{"compound": "HfTaN", "space_group": "P4/nmm", "system": "(100) surface, ending in HfTaN over HfTaN", "method": "r2SCAN", "surface energy per unit area [J m-2]": 2.56}
{"compound": "Cu2HgSnTeS3", "space_group": "Cm, monoclinic", "system": "(1 1 0)-oriented surface, outermost layer half a layer of Te, subsurface Cu and, on the other side, outermost layer half a layer of Te, subsurface Hg", "method": "r2SCAN", "mean surface energy γ [J m-2]": 0.44, "directionally averaged mean tensile surface stress f [N/m]": 0.7}
{"compound": "LaTe3", "space_group": "Cmcm", "system": "(010) surface, ending in 2 Te over La", "method": "r2SCAN+rVV10", "cleavage energy per unit area [meV Å⁻²]": 22.2, "mean tensile surface stress (τ11 + τ22)/2 [N/m]": 0.0}
{"compound": "CdZn3Se4", "space_group": "P-43m", "system": "Zn vacancy", "method": "HSE06", "remark": "further charges may be stable", "charge-state transition level (2+/0) referenced to the VBM [eV]": 0.42, "charge-state transition level (2+/0) under the CBM [eV]": 1.67, "charge-state transition level (0/2-) referenced to the VBM [eV]": 0.70, "charge-state transition level (0/2-) under the CBM [eV]": 1.40}
{"compound": "PtGe2Te2Se2", "space_group": "C2/m, monoclinic", "method": "HSE06", "computed monolayer band gap [eV]": 1.40}
{"compound": "TaVO5", "space_group": "Pnma, orthorhombic", "system": "(1 0 1)-oriented surface, outermost layer O, subsurface 2 O and V", "method": "r2SCAN", "surface energy per unit area [J m-2]": 0.99}
{"compound": "spinel zinc thiochromite", "space_group": "Fd-3m, cubic", "system": "(1 1 0)-oriented surface, outermost layer half a layer of S, subsurface half a layer of Cr, half a layer of S and ZnCrS2, from the bulk band edges", "method": "HSE06", "ionization potential (IP) [eV]": 6.63}
{"compound": "lithium yttrium tungstate", "space_group": "P2/c, monoclinic", "system": "(0 1 0)-oriented surface, outermost layer 4 O, subsurface Y, from the bulk band edges", "method": "r2SCAN", "conduction band minimum below the vacuum level [eV]": 3.77}
{"compound": "La3CuSiSe7", "space_group": "P6_3, hexagonal", "system": "antisite Cu on the Si sublattice", "method": "r2SCAN+rVV10 with HSE06 band edges", "remark": "further charges may be stable", "full width at half maximum of the emission band at 300 K for electron capture at charge -2 [eV]": 0.28}
{"compound": "Rb2Pt3S4", "space_group": "Fmmm, orthorhombic", "system": "Cl dopant on a S site", "method": "HSE06", "charge-state transition level (+/0) referenced to the VBM [eV]": 1.35, "charge-state transition level (+/0) under the CBM [eV]": 1.02, "charge-state transition level (0/-) referenced to the VBM [eV]": 1.61, "charge-state transition level (0/-) under the CBM [eV]": 0.76}
{"compound": "nickel selenite", "space_group": "Pnma, orthorhombic", "system": "(1 0 0)-oriented surface, outermost layer 2 O, subsurface O", "method": "r2SCAN+U", "magnetization integrated within the sphere around each topmost Ni atom [μ_B]": 1.67}
{"compound": "BaNd2PtO5", "space_group": "P4/mbm, tetragonal", "system": "(1 0 0)-oriented surface, outermost layer Nd, subsurface 2 O", "method": "r2SCAN", "remark": "The ionisation energy lies outside the usual range, so it may be wrong", "change in distance of the outermost Nd atoms from the slab midplane on relaxation [Å]": -0.41}
{"compound": "NbCoRuZn", "space_group": "F-43m, cubic", "system": "(1 0 0)-oriented surface, outermost layer half a layer of NbZn, subsurface CoRu", "method": "r2SCAN", "change in distance of the outermost Nb atoms from the slab midplane on relaxation [Å]": -0.26, "change in distance of the outermost Zn atoms from the slab midplane on relaxation [Å]": -0.06}
{"compound": "Mg3MnO2(BO3)2", "space_group": "C2/m, monoclinic", "system": "(1 0 0)-oriented surface, outermost layer O, subsurface Mg, O and B", "method": "r2SCAN+U", "magnetization integrated within the sphere around each topmost Mn atom [μ_B]": 2.79}
{"compound": "cubic scandia", "system": "vacancy-Si pair (V_Sc–Si_Sc)", "method": "r2SCAN", "remark": "the host may rearrange around Si_Sc–v_Sc(+3); the host may rearrange around Si_Sc–v_Sc(+2)", "charge-state transition level (3+/2+) referenced to the VBM [eV]": -0.04}
{"compound": "boron nitride", "space_group": "R3m, rhombohedral", "method": "r2SCAN+rVV10", "vertical distance between the top and bottom atoms of a layer [Å]": 0, "monolayer strain on release from the crystal [%]": 0.0, "interlayer spacing in the crystal [Å]": 3.25, "shortest interatomic distance between layers [Å]": 3.25}